First-principles data

compound  space group  case  theory  remark  result  experiment
Cs<sub>2</sub>PtBr<sub>6</sub>  -  (110)-oriented slab, t ≈ 8 Å, outermost Br atoms replaced with F  PBEsol  -  ionization potential 5.81 eV  -
hexagonal TaSiC<sub>2</sub>  P6<sub>3</sub>mc  neutral Si on the C site (4-fold site), 32-atom simulation cell  PBEsol  -  density of electronic states g(E) within roughly 0.4 eV on either side of the Fermi level 0.350 states/eV per atom  -
tetragonal ordered In<sub>0.6</sub>Ga<sub>0.4</sub>P (100) surface  I-4m2  6.1 Å thin film  PBE  -  computed bandgap 0.51 eV  -
monoclinic Ba<sub>2</sub>MnO<sub>3</sub>  C2/c  -  PBE  not the ground state  formation energy per atom -2.19 eV per atom  -
CsCl-type BeNi (110) surface  -  7.3 Å thin film  WC  -  density of electronic states g(E) within roughly 0.2 eV on either side of the Fermi level 0.478 states/eV per atom  -
tetragonal SrCaZrRuO<sub>6</sub>  I-4  -  SevenNet-0 (machine-learned potential)  doubtful: the cell and its end members may not have kept one structure  mixing energy relative to Sr<sub>2</sub>ZrRuO<sub>6</sub> and Ca<sub>2</sub>ZrRuO<sub>6</sub> in the I4/m structure 1.636 meV atom⁻¹  -
trigonal In<sub>2</sub>GaAsSb<sub>2</sub>  P3m1  -  LDA  doubtful: it includes the strain energy of another functional's geometry  formation energy per atom -0.12 eV per atom  -
orthorhombic ordered Ge<sub>0.5</sub>Si<sub>0.5</sub>O<sub>2</sub> (010) surface  Cmmm  9.2 Å thin film  PBEsol  -  conduction band minimum below the vacuum level 5.53 eV  -
monoclinic Na<sub>2</sub>Cu<sub>2</sub>TeO<sub>6</sub>  C2/m  -  PBE0+D3(BJ)-ATM  -  computed widest band gap in the vicinity of the Fermi level 4.687 eV; computed ε(lowest unoccupied) − ε(highest occupied) 4.687 eV; largest atomic spin magnetic moment 0.737 Bohr magnetons  -
cubic Fe (111) surface  Fm-3m  9.8 Å thin film  PBE  doubtful  E<sub>surf</sub> 2.71 J/m2  Fe (δ, Im-3m): mean surface energy = 2.08 J/m² (at the melting point)
orthorhombic TiTaSi<sub>4</sub>  F222  -  PBEsol  -  density of electronic states g(E) within roughly 0.4 eV on either side of the Fermi level 0.276 states/eV per atom  -
CuAl2-type FeSn<sub>2</sub> (101) surface  -  8.1 Å thin film  r2SCAN  not the ground state  magnetic moment per atom 0.76 μB/atom  -